Calculated properties

Cu5Ca (space group P6/mmm), compare: elements
functional: LDA
V0 (LDA): 13.87 Å3/atom
LDA-calculated formation enthalpy ΔHf at 0 K: -0.120 eV atom⁻¹

FeTiAs (space group Pnma)
functional: r2SCAN
cell volume per atom: 14.1 Å3/atom

chalcopyrite cadmium silicon arsenide
functional: r²SCAN+rVV10
ρ: 5.09 g/cm3
energy relative to the most stable decomposition products: -49 meV per atom
atomisation energy per atom: 3.26 eV atom⁻¹
experiment: density 5.12 g/cm³ (chalcopyrite, from lattice constants)

(NH4)4(CO3)(HCO3)2·H2O (space group Fmm2)
functional: HSE06
theoretical energy band gap: 6.71 eV

RbAuTe (space group P63/mmc)
functional: r²SCAN+rVV10
relative energy of the half-Heusler phase: 390 meV per atom

W3Bi17O34 (space group P1)
functional: r²SCAN+U+rVV10
incompressibility: 60 GPa

rubidium periodate (space group I4_1/a)
functional: HSE06
theoretical direct band gap: 4.58 eV

Ge3Te4 (space group R-3m)
functional: r2SCAN
cell volume per atom: 28.1 Å3/atom

VMg2Cl6 (space group C2/m)
functional: r²SCAN+U+rVV10
incompressibility: 24 GPa

CdAu2Li (space group I-4m2)
functional: r2SCAN
cell volume per atom: 17.1 Å3/atom

ordered Mg0.5Hg0.25Zn0.25S (space group I-42m)
functional: AFQMC on cohesion (against r²SCAN)
change in cohesive energy on going from DFT to auxiliary-field QMC: 0.03 eV atom⁻¹

zinc-blende AlAs (space group F-43m)
functional: r²SCAN+rVV10
ρ: 3.72 g/cm3
energy relative to the most stable decomposition products: -608 meV per atom
atomisation energy per atom: 4.01 eV atom⁻¹
experiment: density 3.76 g/cm³ (zincblende, calculated from lattice parameter), cohesive energy 3.78 eV per atom (bulk 3D crystal)

PKU-5 (Al4B6O15)
functional: G0W0 with the Bethe-Salpeter equation (from r²SCAN)
remark: estimated for the indirect exciton, with the direct one at 8.09 eV
theoretical Eg^opt (G0W0+BSE): 7.86 eV

nickel selenite (space group Pnma)
functional: r²SCAN+U+rVV10
total magnetic moment per atom: 0.00 μB per atom

Er2V2O7 (space group Fd-3m)
functional: PBEsol+DMFT at 600 K, paramagnetic
remark: 4f moments left out; 4f levels left out
maximum instantaneous local moment along a single axis (DMFT): 1.52 μ_B
largest persistent on-site moment along one axis in the paramagnetic DMFT solution: 0.99 μ_B
paramagnetic DFT+DMFT gap: 0.7 eV

pyrochlore indium germanate, (110) surface
functional: r2SCAN
remark: may be polar
surface formation energy: 1.66 J m-2

Ti3Zn2N (space group P4132)
functional: PBEsol
E_form: -0.83 eV atom⁻¹

CuCo2Ge2 (space group P3m1), u: 10.4, j: 1.23, double counting: fixed, bands: pbesol, kelvin: 600
functional: PBEsol+DMFT at 600 K with U = 10.4 eV, J = 1.23 eV and a fixed double counting, paramagnetic
paramagnetic DMFT band gap: 0.0 eV
DMFT quasiparticle mass enhancement m*/mb: 1.70
DMFT Sommerfeld coefficient per mole of formula units: 19.3 mJ/(mol K²)
largest persistent on-site moment along one axis in the paramagnetic DMFT solution: 0.44 μ_B
maximum instantaneous local moment along a single axis (DMFT): 1.506 μ_B

Zn3(AsO4)2·4H2O (space group P-1)
functional: derived from the RPA on the volume (on r²SCAN's orbitals)
mass density ρ within the random phase approximation (RPA): 3.722 g/cm3

BeNi3Ti2 (space group P6_3/mmc)
functional: r2SCAN
rigidity modulus: 88 GPa
elastic modulus: 227 GPa

Bi2TlF7 (space group Cmmm)
functional: HSE06
theoretical energy band gap: 4.96 eV

PtIrLuSi2 (space group P4/nmm), (103) surface
functional: r2SCAN
surface formation energy: 1.71 J m-2

27R-silicon carbide (space group R3m), (01-12) surface
functional: r²SCAN+rVV10
remark: may be polar
surface formation energy: 3.51 J m-2
experiment: SiC (phase not stated): mean surface energy 2.8 J/m² (ceramic)

Sc4Pt7Ge6 (space group Im-3m)
functional: r2SCAN
ρ: 11.59 g/cm3
energy relative to the most stable decomposition products: 29 meV per atom
atomisation energy per atom: 5.59 eV atom⁻¹
density of states at the Fermi energy: 0.44 per eV per atom

TiScGe (space group I4/mmm), NM calculation
functional: r2SCAN
cell volume per atom: 18.5 Å3/atom

Ag3BaF6 (space group Cmmm)
functional: HSE06
theoretical direct band gap: 1.25 eV

SnSb4Te (space group P2/m)
functional: r²SCAN+rVV10
incompressibility: 58 GPa

MgTh3C (space group Pm-3m)
functional: r2SCAN
rigidity modulus: 51 GPa
elastic modulus: 125 GPa

MgCa3O4 (space group Cmmm)
functional: diffusion Monte Carlo on cohesion (with LDA's fixed nodes)
E_coh (DMC): 5.318 eV atom⁻¹

OsNdI (space group P-3m1)
functional: optB88-vdW
E_form: -0.82 eV atom⁻¹

HgGd2O4 (space group C2/m)
functional: HSE06
remark: the magnetic order is undecided
total magnetic moment per atom: 0.00 μB per atom

PbZr2C MAX phase, (0001) surface
functional: PBEsol
surface formation energy: 1.62 J m-2